PET-OMat-S (machine-learned potential) predicts that the (110) surface of Pt8Ga (space group I4/mmm) (11.7 Å film) has a surface energy per unit area of 1.80 J/m^2.

HSE06+D3 predicts that a 2D sheet of CaS₂O₆ (space group R3) (2 ML) has a ⟨dNN⟩ of 1.545 Å, an out-of-plane distance between the outermost atoms of 8.645 Å and a mean interlayer distance of 5.826 Å.